Simulation summary

barium orthovanadate (space group #166) / DFT (PBEsol) / formation energy -2.89 eV/atom
Al4 Cu1 Ni2 (space group #166) / r2SCAN meta-GGA / formation energy -0.50 eV/atom
Cd1 Hg3 Pb1 Se5 (space group #44) / PET-MAD-S 1.6 (machine-learned potential) / formation energy -0.38 eV/atom
C1 Cr1 N1 Nb1 (space group #123) / DFT (PBEsol) / formation energy -0.56 eV/atom
Mn3FeCo2Ni6 (space group Pmm2) / HSE06 hybrid DFT (remark: doubtful: it includes the strain energy of another functional's geometry) / formation energy -0.09 eV/atom
Al3 Co2 Ni1 (space group #123) / rSCAN (remark: doubtful: it includes the strain energy of another functional's geometry) / formation energy -0.59 eV/atom
Al5 Ge1 Ru4 (space group #65) / PBEsol+SOC (remark: doubtful: it includes the strain energy of another functional's geometry) / formation energy -0.60 eV/atom
Co3 Fe3 Ni2 Pt2 (space group #6) / mBEEF (remark: doubtful: it includes the strain energy of another functional's geometry) / formation energy -0.19 eV/atom
Ga2 W1 Zn1 (space group #119) / DFT-LDA / formation energy 0.00 eV/atom
Cu3AsCl3 (space group Pm) / HSE06 hybrid DFT / formation energy -0.43 eV/atom
Ca2 Cd1 Co3 (space group #166) / DFT-LDA / formation energy 0.07 eV/atom
Mg2 S1 Te3 Zn2 (space group #160) / GAM / formation energy -0.40 eV/atom
Bi2 Ge1 S2 Te2 (space group #44) / DFT-LDA / formation energy -0.17 eV/atom
VNi5 (space group F-43m) / DFT (PBEsol) / formation energy -0.04 eV/atom
Cu4 O6 Pb1 Sr1 (space group #12) / SevenNet-0 (machine-learned potential) / formation energy -1.03 eV/atom
Y2ScAlN4 (space group Pmm2) / RPA@r2SCAN / formation energy -1.66 eV/atom
RbAuS2O8 (space group P-1) / HSE06 hybrid DFT / formation energy -1.31 eV/atom
Ge1 Ni1 Ta1 (space group #129) / SevenNet-0 (machine-learned potential) / formation energy -0.46 eV/atom
Be1 Pb1 Se3 Sn1 (space group #107) / DFT (PBEsol) / formation energy -0.32 eV/atom
C3 Ta2 V1 W1 (space group #8) / DFT-LDA (remark: doubtful: it includes the strain energy of another functional's geometry) / formation energy -0.53 eV/atom
BaAl2TiO6 (space group R32) / DFT (PBEsol) / formation energy -2.82 eV/atom
Cu1 Pb1 Sc1 (space group #186) / r2SCAN meta-GGA / formation energy -0.40 eV/atom
C1 Ga1 Mo2 (space group #166) / PBEsol+SOC (remark: doubtful: it includes the strain energy of another functional's geometry) / formation energy -0.10 eV/atom
As3 Ga2 P2 Sb3 (space group #8) / SevenNet-0 (machine-learned potential) (remark: doubtful: it relaxed to a cell whose proportions differ from the given one's by over 8%) / formation energy -0.04 eV/atom